Calculated properties

* monoclinic ordered Sn0.4Si0.6C [No. 8], uniaxially strained by +1.2% along [010]: MACE-MPA-0 (machine-learned potential) strain-induced change in total energy 1.516 meV atom⁻¹, uniaxial tensile stress (negative in compression) 3.197 GPa
* monoclinic Sc4AlGaN6 [No. 12], (001)-plane biaxial strain: +2.4%: PET-OMat-S (machine-learned potential) strain-induced change in total energy 17.36 meV atom⁻¹, mean biaxial stress (tension positive) 10.32 GPa
* tetragonal ordered GaP0.5As0.5 [No. 115], ε_biax = +1% in the (100) plane, all other strains zero: GFN1-xTB (tight binding) strain-induced change in total energy 2.088 meV atom⁻¹, mean biaxial stress (tension positive) 1.424 GPa
* InGa3As2Sb2 [Cmm2], +2% biaxial strain in the (001) plane: SevenNet-0 (machine-learned potential) strain-induced change in total energy 3.983 meV atom⁻¹, mean biaxial stress (tension positive) 1.120 GPa
* orthorhombic silver niobate [No. 63], uniaxially strained by +0.5% along [001]: PBEsol strain-induced change in total energy 0.242 meV atom⁻¹, uniaxial tensile stress (negative in compression) 1.535 GPa
* La2YAl3O9 [Cmmm], +3.6% biaxial strain in the (001) plane: PBE strain-induced change in total energy 28.63 meV atom⁻¹, mean biaxial stress (tension positive) 11.32 GPa
* cubic zirconium silicate [No. 216], (110)-plane biaxial strain: -1.5%: LDA strain-induced change in total energy 3.282 meV atom⁻¹, mean biaxial stress (tension positive) -1.499 GPa
* BiSbS3, nanosheet, biaxial in-plane strain ε = +6%: PBEsol+D3(BJ) strain-induced change in total energy 52.21 meV atom⁻¹, mean in-plane 2D stress (positive = tensile) 4.858 N/m
* rocksalt silicon carbide [No. 225], (001)-plane biaxial strain: +1%: non-SCC DFTB (tight binding) strain-induced change in total energy 10.22 meV atom⁻¹, mean biaxial stress (tension positive) 13.97 GPa
* BAlSb2 [R3m], -0.5% biaxial strain in the (0001) plane: MACE-MPA-0 (machine-learned potential) strain-induced change in total energy 0.299 meV atom⁻¹, mean biaxial stress (tension positive) -0.397 GPa
* monoclinic InGa2P3 [No. 8], uniaxially strained by +1.5% along [100]: PET-MAD-S 1.6 (machine-learned potential) strain-induced change in total energy 1.640 meV atom⁻¹, uniaxial tensile stress (negative in compression) 1.636 GPa
* Ga4SeS3, sheet, +1.6% uniaxial strain in its plane, at right angles to a shortest lattice vector, other dimensions held: PBEsol strain-induced change in total energy 1.542 meV atom⁻¹, uniaxial stress (tension positive) 1.244 N/m
* rhombohedral cobalt trifluoride [No. 167], +3.6% shear deformation between [11-20] and [0001]: MACE-MPA-0 (machine-learned potential) strain-induced change in total energy 2.370 meV atom⁻¹, τ_shear 1.556 GPa
* Hf2Zr3CN4 [R-3m], +1% biaxial strain in the (0001) plane: PET-MAD-S 1.6 (machine-learned potential) strain-induced change in total energy 2.942 meV atom⁻¹, mean biaxial stress (tension positive) 3.858 GPa
* NiAuSn8 [C222], +3% biaxial strain in the (001) plane, other dimensions held: PBE (remark: doubtful) strain-induced change in total energy 15.88 meV atom⁻¹
* monoclinic ordered Mg0.25Cd0.25Zn0.5Te [No. 8], (001)-plane biaxial strain: -0.75%: PBEsol strain-induced change in total energy 0.746 meV atom⁻¹, mean biaxial stress (tension positive) -0.470 GPa